DFT results

Calculations on a defect pair of S on a lattice site and S on a lattice site in diamond cubic Si [#227] (charge 0, atom: S with 3 Si at 2.30 to 2.31 Å, part of the defect) with PBEsol ΔSCF on r2SCAN geometries (remark: such values missed their lab check, which had only other elements; one k-point can split like atoms by about 0.3 eV; less sure, as charge may have moved towards the hole) yield a S 2p binding energy minus that of sulfur substituting for silicon in charge state 0 of -0.43 eV.